Calculated properties

crystal & symmetry & system & method & remark & mean transverse strain [%] \\
\hline
rubidium iron molybdenum oxide RbFeMo$_2$O$_8$ & P$\bar{3}$m1 & uniaxially strained by -3% along [1$\bar{1}$00] & DFT-LDA & - & 2.758 \\
NiCu$_4$ intermetallic & R$\bar{3}$m & uniaxially strained by -1.2% along [0001] & GGA-PBEsol & doubtful & 0.303 \\
Br1 Cl3 Cu4 & P3m1 & uniaxially strained by +1.2% along [1$\bar{1}$00] & GGA-PBEsol & doubtful & -0.427 \\
Co$_2$PdPtNi$_2$ intermetallic & P3m1 & uniaxially strained by +0.8% along [0001] & GGA-PBEsol & - & -0.187 \\
tetragonal Ruddlesden-Popper Sr$_3$Hf$_2$O$_7$ & - & uniaxially strained by +2% along [110] & GGA-PBEsol & - & -0.550 \\
Nb$_3$Mo$_3$PtAl intermetallic & R3 & uniaxially strained by +1% along [0001] & GGA-PBE & - & -0.344 \\
vanadium molybdenum nitride VMoN$_2$ & P$\bar{3}$m1 & uniaxially strained by +1% along [0001] & r2SCAN meta-GGA & - & -0.244 \\
Bi1 Mn2 Sb1 Yb1 & P3m1 & uniaxially strained by +1.6% along [0001] & GGA-PBEsol & - & -0.558 \\
scandium indium nitride Sc$_2$InN$_3$ & P$\bar{3}$m1 & uniaxially strained by -1% along [0001] & r2SCAN meta-GGA & - & 0.192 \\
Ni3Fe & I4/mmm & +1.5% uniaxial strain along [110] & GGA-PBE & - & -0.417 \\
indium gallium aluminum oxide In$_2$GaAlO$_6$ & R3 & uniaxially strained by +1.2% along [1$\bar{1}$00] & GGA-PBE & - & -0.366 \\
TaMoC2 & P4/mmm & -2% uniaxial strain along [110] & GGA-PBE & - & 0.368 \\
Mo3 Se2 Te6 W1 & P3m1 & uniaxially strained by +1.5% along [1$\bar{1}$00] & rev-vdW-DF2 & - & -0.300 \\
Ni1 Se1 Te1 & P3m1 & uniaxially strained by +2% along [0001] & GGA-PBEsol & - & -0.372 \\
C3 Ge1 Si3 Sn1 & P3m1 & uniaxially strained by -0.8% along [11$\bar{2}$0] & GGA-PBE & - & 0.188 \\
hcp Mg & P63/mmc & +0.75% uniaxial strain along [11-20] & GGA-PBEsol & - & -0.441 \\
Ga3 In2 N9 Sc3 Y1 & P31m & uniaxially strained by -2% along [1$\bar{1}$00] & GGA-PBEsol & - & 0.635 \\
δ-MoN & P6$_3$mc & uniaxially strained by +2.25% along [0001] & GGA-PBE & - & -0.639 \\
MoP & P-6m2 & +1.6% uniaxial strain along [0001] & GGA-PBEsol & - & -0.511 \\
TiNiAl$_2$ intermetallic & I4/mmm & uniaxially strained by +4.5% along [001] & GGA-PBE & - & -2.017 \\
tungsten molybdenum nitride WMo$_7$N$_8$ & P$\bar{6}$m2 & uniaxially strained by +1% along [0001] & GGA-PBEsol & - & -0.236 \\
Bi2 Se1 Te2 & R3m & uniaxially strained by -1.6% along [1$\bar{1}$00] & PBE+D3(BJ) & - & 0.545 \\
Hf$_3$AuZn$_2$ intermetallic & P$\bar{3}$m1 & uniaxially strained by +3% along [0001] & GGA-PBEsol & - & -1.028 \\
hafnium tin platinum selenide HfSnPtSe$_6$ & P3m1 & uniaxially strained by -1% along [1$\bar{1}$00] & PBE+D3(BJ) & - & 0.319 \\
Ni$_3$Hg$_2$Ga intermetallic & P4/mmm & uniaxially strained by -0.75% along [110] & GGA-PBE & - & 0.294 \\
SiO2 & P6222 & +3% uniaxial strain along [0001] & r2SCAN meta-GGA & - & -1.238 \\
Cd2Mn2SeTe3 & P3m1 & +1% uniaxial strain along [1-100] & GGA-PBE & - & -0.361 \\
CuAu-type InGaAs$_2$ & - & uniaxially strained by +1.5% along [110] & GGA-PBE & - & -0.488 \\
Ca1 O12 Pb1 Sb4 & P$\bar{3}$1m & uniaxially strained by -1% along [1$\bar{1}$00] & GGA-PBEsol & - & 0.371 \\
CdZn2Te3 & P3m1 & -1% uniaxial strain along [1-100] & GGA-PBE & - & 0.288 \\
HfV4C3 & P63/mmc & -2% uniaxial strain along [0001] & r2SCAN meta-GGA & - & 0.493 \\
S2 Se4 Ti2 V1 & P3m1 & uniaxially strained by +0.75% along [1$\bar{1}$00] & PBE+D3(BJ) & - & -0.165 \\